DFT results

Within rev-vdW-DF2, the band of the O-H stretch of OH bonded to Si (one mode per cell) at the reacting site before the step O-SiMe3* + AlMe3 → O-AlMe2* + SiMe4 (earlier: SiMe3(NMe2) binds at O-H and loses NMe2 as HNMe2) on α-cristobalite SiO2(101) with a single-silanol density of 4.9 nm⁻² (supercell cross-section 1.6 nm²) (remark: not checked against measurements) is found to have an infrared intensity (per cell, field normal to the surface) of 30 km/mol.